Simulation summary

[hybrid DFT (HSE06)] In vacancy close to the interface between Al2O3 and the cation-terminated (001) surface of In0.5Ga0.5As, 6.4 Å into the In0.5Ga0.5As from interface 2, the lower cation-terminated (001) face of In0.5Ga0.5As against Al2O3, at a site bonded to 4 As (remark: one site in one model; one charge is only metastable; the defect moves or rebonds away from this site; this method missed its lab check): vertical transition level relative to the valence band maximum of In0.5Ga0.5As, q = +1 → 0 = 0.96 eV, Franck-Condon shift in the final state of the +1 → 0 charge transition = 0.25 eV, vertical transition level relative to the valence band maximum of In0.5Ga0.5As, q = 0 → +1 = 0.22 eV, Franck-Condon shift in the final state of the 0 → +1 charge transition = 0.48 eV, ΔQ between the relaxed geometries of charge states +1 and 0 = 7.6 amu^½ Å